crystal; space group; case; functional; result; experimental value
HgMnTe3O12; #14; -; r²SCAN+U; "theoretical density 5.87 g/cm3; energy above the convex hull of competing phases 36 meV/atom"; -
tin(II) phosphite; #147; -; DFT-r2SCAN; "theoretical density 3.07 g/cm3; energy above the convex hull of competing phases 39 meV/atom; cohesion energy 4.51 eV atom⁻¹"; -
ordered CsFeSn0.125Ge1.875O6; #1; -; r²SCAN+U; "theoretical density 4.02 g/cm3; energy above the convex hull of competing phases 23 meV/atom"; -
Hf3C2Sb2; R-3m; -; DFT-r2SCAN; "theoretical density 10.00 g/cm3; energy above the convex hull of competing phases 0 meV/atom; cohesion energy 6.45 eV atom⁻¹; density of states at the Fermi level 0.17 per eV per atom"; -
SmMgGe; P4/nmm; -; DFT-r2SCAN; "theoretical density 5.96 g/cm3; energy above the convex hull of competing phases 62 meV/atom; density of states at the Fermi level 0.39 per eV per atom"; -
Tl3O(BrO4); #4; -; DFT-r2SCAN; "theoretical density 6.50 g/cm3; cohesion energy 2.62 eV atom⁻¹"; -
Ta2TcB2; P4/mbm; -; DFT-r2SCAN; "theoretical density 13.53 g/cm3; energy above the convex hull of competing phases -31 meV/atom; cohesion energy 7.67 eV atom⁻¹; density of states at the Fermi level 0.37 per eV per atom"; -
La2Tm3Ru2; #2; -; DFT-r2SCAN; "theoretical density 8.83 g/cm3; energy above the convex hull of competing phases 24 meV/atom; density of states at the Fermi level 0.83 per eV per atom"; -
TlCaB5O10; #14; -; DFT-r2SCAN; "theoretical density 4.69 g/cm3; energy above the convex hull of competing phases 12 meV/atom; cohesion energy 6.20 eV atom⁻¹"; -
B2 VRu; Pm-3m; -; DFT-r2SCAN; "theoretical density 9.38 g/cm3; energy above the convex hull of competing phases 16 meV/atom; cohesion energy 5.80 eV atom⁻¹; density of states at the Fermi level 0.97 per eV per atom"; -
Ta2W2O11; #12; -; r²SCAN+rVV10; "theoretical density 7.28 g/cm3; energy above the convex hull of competing phases 27 meV/atom; cohesion energy 7.00 eV atom⁻¹"; -
ditellurium pentoxide; #4; -; DFT-r2SCAN; "theoretical density 5.58 g/cm3; energy above the convex hull of competing phases -7 meV/atom; cohesion energy 3.68 eV atom⁻¹"; density 5.69 g/cm³
thorium disulfide; #164; -; r²SCAN+rVV10; "theoretical density 5.50 g/cm3; cohesion energy 6.29 eV atom⁻¹"; "ThS2 (C23, Pnma): density 7.234 g/cm³; ThS2 (Pnma): cohesive energy 6.15 eV per atom (heats of formation)"
Mo3OS5; Cm; -; DFT-r2SCAN; "theoretical density 4.69 g/cm3; energy above the convex hull of competing phases 47 meV/atom; cohesion energy 4.95 eV atom⁻¹"; -
MoSiO5; #85; -; r²SCAN+U+rVV10; "theoretical density 4.07 g/cm3; energy above the convex hull of competing phases 97 meV/atom"; -
Cd2Hf3S8; #212; -; r²SCAN+rVV10; "theoretical density 5.49 g/cm3; energy above the convex hull of competing phases 62 meV/atom; cohesion energy 5.07 eV atom⁻¹"; -
RbCuThSeS2; #63; -; DFT-r2SCAN; "theoretical density 5.19 g/cm3; energy above the convex hull of competing phases 4 meV/atom; cohesion energy 4.82 eV atom⁻¹"; -
B2AsP; Cmmm; -; r²SCAN+rVV10; "theoretical density 3.99 g/cm3; energy above the convex hull of competing phases 161 meV/atom; cohesion energy 4.95 eV atom⁻¹"; -
ScZr2N2; #166; -; r²SCAN+rVV10; "theoretical density 5.96 g/cm3; energy above the convex hull of competing phases 58 meV/atom; cohesion energy 6.85 eV atom⁻¹; density of states at the Fermi level 0.46 per eV per atom"; -
Ta3Au; #166; -; DFT-r2SCAN; "theoretical density 17.40 g/cm3; energy above the convex hull of competing phases 150 meV/atom; cohesion energy 6.79 eV atom⁻¹; density of states at the Fermi level 0.74 per eV per atom"; -
Ti3Ru3AlPb; I4/mmm; no spin; DFT-r2SCAN; "theoretical density 8.79 g/cm3; cohesion energy 5.52 eV atom⁻¹; density of states at the Fermi level 0.519 per eV per atom"; -
LiTa4Se8; #194; -; r²SCAN+rVV10; "theoretical density 8.21 g/cm3; cohesion energy 5.39 eV atom⁻¹; density of states at the Fermi level 0.328 per eV per atom"; -
Pt4Cu3; P63/mmc; -; DFT-r2SCAN; "theoretical density 16.57 g/cm3; energy above the convex hull of competing phases 26 meV/atom; cohesion energy 5.06 eV atom⁻¹; density of states at the Fermi level 0.67 per eV per atom"; -
Li4Ta3W4Re3N16; #38; -; DFT-PBEsol; "theoretical density 11.77 g/cm3; energy above the convex hull of competing phases -43 meV/atom"; -